Simulation summary

At the rev-vdW-DF2 level, WBr5* on Si-terminated tetragonal WSi2(112) with I* preadsorbed at 5.6 nm⁻² (1.24 nm² of surface per periodic cell) (remark: the surface itself rearranges; the layer has a lower arrangement that the search missed; may include a further rebuilding of the surface) shows a longest W-Br bond length in the adsorbate of 2.48 Å.